Simulation summary

tetragonal WOCl₄ (I4, #79), Ta_W, 1 in 5 by r²SCAN+rVV10 -> substitutional energy -0.97 eV